Computed values

Within HSE06 hybrid DFT, ordered In0.5Al0.5N (No. 122) (temperature: 300) is found to have a lattice thermal conductivity in its best direction at 300 K by the Boltzmann equation in HSE06 of 60.89 W/(m K), a mean lattice thermal conductivity with one isotope of each element at 300 K by the Boltzmann equation in HSE06 of 59.07 W/(m K), a share of the heat-carrying phonons' scattering that is by four-phonon collisions at 300 K by the Boltzmann equation in HSE06 of 2.7 %, a free path beyond which half of the heat is carried at 300 K by the Boltzmann equation in HSE06 of 429.0 nm, a lattice thermal conductivity along a at 300 K by the Boltzmann equation in HSE06 of 60.89 W/(m K) and a lattice thermal conductivity along b at 300 K by the Boltzmann equation in HSE06 of 60.89 W/(m K). Within HSE06 hybrid DFT, Y3BiS6 (P21/m) (temperature: 300) is found to have a lattice thermal conductivity in its best direction at 300 K by the Boltzmann equation in HSE06 of 2.78 W/(m K), a mean lattice thermal conductivity with one isotope of each element at 300 K by the Boltzmann equation in HSE06 of 1.82 W/(m K), a share of the heat-carrying phonons' scattering that is by four-phonon collisions at 300 K by the Boltzmann equation in HSE06 of 7.8 %, a free path beyond which half of the heat is carried at 300 K by the Boltzmann equation in HSE06 of 9.2 nm, a lattice thermal conductivity along a at 300 K by the Boltzmann equation in HSE06 of 1.31 W/(m K) and a lattice thermal conductivity along b at 300 K by the Boltzmann equation in HSE06 of 2.78 W/(m K). Within HSE06 hybrid DFT, pyrite-type MgSe2 is found to have a lattice thermal conductivity in its best direction at 300 K by the Boltzmann equation in HSE06 of 6.40 W/(m K). Within HSE06 hybrid DFT, Sc2SeS2 (No. 71) is found to have a lattice thermal conductivity in its best direction at 300 K by the Boltzmann equation in HSE06 of 12.42 W/(m K). Mg2SnSiP4 (I-4) (temperature: 300) was studied in HSE06 hybrid DFT, where its lattice thermal conductivity in its best direction at 300 K by the Boltzmann equation in HSE06 equals 17.38 W/(m K), its mean lattice thermal conductivity with one isotope of each element at 300 K by the Boltzmann equation in HSE06 equals 18.14 W/(m K), its share of the heat-carrying phonons' scattering that is by four-phonon collisions at 300 K by the Boltzmann equation in HSE06 equals 5.8 %, its free path beyond which half of the heat is carried at 300 K by the Boltzmann equation in HSE06 equals 227.6 nm, its lattice thermal conductivity along a at 300 K by the Boltzmann equation in HSE06 equals 17.38 W/(m K) and its lattice thermal conductivity along b at 300 K by the Boltzmann equation in HSE06 equals 17.38 W/(m K). Within HSE06 hybrid DFT, wurtz-stannite Li2CdGeO4 is found to have a lattice thermal conductivity in its best direction at 300 K by the Boltzmann equation in HSE06 of 8.91 W/(m K) and a rise in the lattice thermal conductivity in HSE06 at 300 K with one isotope of each element of 2.36 %. Within HSE06 hybrid DFT, CsYCdSe3 (No. 63) (temperature: 300) is found to have a lattice thermal conductivity in its best direction at 300 K by the Boltzmann equation in HSE06 of 1.44 W/(m K), a mean lattice thermal conductivity with one isotope of each element at 300 K by the Boltzmann equation in HSE06 of 0.89 W/(m K), a share of the heat-carrying phonons' scattering that is by four-phonon collisions at 300 K by the Boltzmann equation in HSE06 of 20.9 %, a free path beyond which half of the heat is carried at 300 K by the Boltzmann equation in HSE06 of 4.7 nm, a lattice thermal conductivity along a at 300 K by the Boltzmann equation in HSE06 of 1.44 W/(m K) and a lattice thermal conductivity along b at 300 K by the Boltzmann equation in HSE06 of 0.32 W/(m K). Within HSE06 hybrid DFT, Na2ZnGeO4 (Pc) is found to have a lattice thermal conductivity in its best direction at 300 K by the Boltzmann equation in HSE06 of 8.13 W/(m K) and a rise in the lattice thermal conductivity in HSE06 at 300 K with one isotope of each element of 0.8 %. PbSb2O6-type strontium metaantimonate was studied in HSE06 hybrid DFT, where its lattice thermal conductivity in its best direction at 300 K by the Boltzmann equation in HSE06 equals 13.61 W/(m K). Within HSE06 hybrid DFT, thortveitite-type indium disilicate is found to have a lattice thermal conductivity in its best direction at 300 K by the Boltzmann equation in HSE06 of 10.71 W/(m K). CaFe3Si4O12 (No. 4) (temperature: 300) was studied in HSE06 hybrid DFT (remark: without scattering by spins), where its lattice thermal conductivity in its best direction at 300 K by the Boltzmann equation in HSE06 equals 5.61 W/(m K), its mean lattice thermal conductivity with one isotope of each element at 300 K by the Boltzmann equation in HSE06 equals 3.87 W/(m K), its lattice thermal conductivity along a at 300 K by the Boltzmann equation in HSE06 equals 3.00 W/(m K), its lattice thermal conductivity along b at 300 K by the Boltzmann equation in HSE06 equals 2.98 W/(m K) and its lattice thermal conductivity along c at 300 K by the Boltzmann equation in HSE06 equals 5.34 W/(m K). α-zirconium oxyphosphate was studied in HSE06 hybrid DFT, where its lattice thermal conductivity in its best direction at 300 K by the Boltzmann equation in HSE06 equals 8.89 W/(m K). Li2GeO3 (Cmc21) was studied in HSE06 hybrid DFT, where its lattice thermal conductivity in its best direction at 300 K by the Boltzmann equation in HSE06 equals 14.12 W/(m K). Sr3GaN3 (No. 176) was studied in HSE06 hybrid DFT, where its lattice thermal conductivity in its best direction at 300 K by the Boltzmann equation in HSE06 equals 6.33 W/(m K). ordered CdTe0.25Se0.75 (No. 160) (temperature: 300) was studied in HSE06 hybrid DFT, where its lattice thermal conductivity in its best direction at 300 K by the Boltzmann equation in HSE06 equals 5.73 W/(m K), its mean lattice thermal conductivity with one isotope of each element at 300 K by the Boltzmann equation in HSE06 equals 5.53 W/(m K), its share of the heat-carrying phonons' scattering that is by four-phonon collisions at 300 K by the Boltzmann equation in HSE06 equals 26.0 %, its free path beyond which half of the heat is carried at 300 K by the Boltzmann equation in HSE06 equals 179.8 nm, its lattice thermal conductivity along a at 300 K by the Boltzmann equation in HSE06 equals 5.73 W/(m K) and its lattice thermal conductivity along b at 300 K by the Boltzmann equation in HSE06 equals 5.73 W/(m K). Within HSE06 hybrid DFT, Y2Ge2O7 (P43212) (temperature: 300) is found to have a lattice thermal conductivity in its best direction at 300 K by the Boltzmann equation in HSE06 of 5.01 W/(m K), a mean lattice thermal conductivity with one isotope of each element at 300 K by the Boltzmann equation in HSE06 of 4.69 W/(m K), a share of the heat-carrying phonons' scattering that is by four-phonon collisions at 300 K by the Boltzmann equation in HSE06 of 7.0 %, a free path beyond which half of the heat is carried at 300 K by the Boltzmann equation in HSE06 of 40.7 nm, a lattice thermal conductivity along a at 300 K by the Boltzmann equation in HSE06 of 4.49 W/(m K) and a lattice thermal conductivity along b at 300 K by the Boltzmann equation in HSE06 of 4.49 W/(m K). Within HSE06 hybrid DFT, Lu2HgO4 (No. 12) is found to have a lattice thermal conductivity in its best direction at 300 K by the Boltzmann equation in HSE06 of 3.95 W/(m K). Within HSE06 hybrid DFT, AlCrW2O8 (Cm) (temperature: 300) (remark: without scattering by spins) is found to have a lattice thermal conductivity in its best direction at 300 K by the Boltzmann equation in HSE06 of 46.18 W/(m K), a mean lattice thermal conductivity with one isotope of each element at 300 K by the Boltzmann equation in HSE06 of 31.91 W/(m K), a lattice thermal conductivity along a at 300 K by the Boltzmann equation in HSE06 of 25.02 W/(m K), a lattice thermal conductivity along b at 300 K by the Boltzmann equation in HSE06 of 46.18 W/(m K) and a lattice thermal conductivity along c at 300 K by the Boltzmann equation in HSE06 of 23.09 W/(m K). Within HSE06 hybrid DFT, Ba4ZrO6 (No. 167) is found to have a lattice thermal conductivity in its best direction at 300 K by the Boltzmann equation in HSE06 of 2.42 W/(m K). B3 calcium telluride (temperature: 300) was studied in HSE06 hybrid DFT, where its lattice thermal conductivity in its best direction at 300 K by the Boltzmann equation in HSE06 equals 4.40 W/(m K), its mean lattice thermal conductivity with one isotope of each element at 300 K by the Boltzmann equation in HSE06 equals 4.47 W/(m K), its share of the heat-carrying phonons' scattering that is by four-phonon collisions at 300 K by the Boltzmann equation in HSE06 equals 19.1 %, its free path beyond which half of the heat is carried at 300 K by the Boltzmann equation in HSE06 equals 28.8 nm, its lattice thermal conductivity along a at 300 K by the Boltzmann equation in HSE06 equals 4.40 W/(m K) and its lattice thermal conductivity along b at 300 K by the Boltzmann equation in HSE06 equals 4.40 W/(m K). Within HSE06 hybrid DFT, Cu2CdIn2Se5 (Cm) (temperature: 300) is found to have a lattice thermal conductivity in its best direction at 300 K by the Boltzmann equation in HSE06 of 5.02 W/(m K), a mean lattice thermal conductivity with one isotope of each element at 300 K by the Boltzmann equation in HSE06 of 4.53 W/(m K), a share of the heat-carrying phonons' scattering that is by four-phonon collisions at 300 K by the Boltzmann equation in HSE06 of 19.9 %, a free path beyond which half of the heat is carried at 300 K by the Boltzmann equation in HSE06 of 190.2 nm, a lattice thermal conductivity along a at 300 K by the Boltzmann equation in HSE06 of 4.25 W/(m K) and a lattice thermal conductivity along b at 300 K by the Boltzmann equation in HSE06 of 5.02 W/(m K). RbPt2Se3 (R-3m) was studied in HSE06 hybrid DFT, where its lattice thermal conductivity in its best direction at 300 K by the Boltzmann equation in HSE06 equals 2.99 W/(m K). YIn3N4 (Cm) (temperature: 300) was studied in HSE06 hybrid DFT, where its lattice thermal conductivity in its best direction at 300 K by the Boltzmann equation in HSE06 equals 57.88 W/(m K), its mean lattice thermal conductivity with one isotope of each element at 300 K by the Boltzmann equation in HSE06 equals 49.02 W/(m K), its share of the heat-carrying phonons' scattering that is by four-phonon collisions at 300 K by the Boltzmann equation in HSE06 equals 5.0 %, its free path beyond which half of the heat is carried at 300 K by the Boltzmann equation in HSE06 equals 111.0 nm, its lattice thermal conductivity along a at 300 K by the Boltzmann equation in HSE06 equals 46.98 W/(m K) and its lattice thermal conductivity along b at 300 K by the Boltzmann equation in HSE06 equals 57.88 W/(m K). ZnBe2Te3 (No. 9) (temperature: 300) was studied in HSE06 hybrid DFT, where its lattice thermal conductivity in its best direction at 300 K by the Boltzmann equation in HSE06 equals 19.01 W/(m K), its mean lattice thermal conductivity with one isotope of each element at 300 K by the Boltzmann equation in HSE06 equals 19.57 W/(m K), its share of the heat-carrying phonons' scattering that is by four-phonon collisions at 300 K by the Boltzmann equation in HSE06 equals 7.2 %, its free path beyond which half of the heat is carried at 300 K by the Boltzmann equation in HSE06 equals 229.1 nm, its lattice thermal conductivity along a at 300 K by the Boltzmann equation in HSE06 equals 18.88 W/(m K) and its lattice thermal conductivity along b at 300 K by the Boltzmann equation in HSE06 equals 16.89 W/(m K).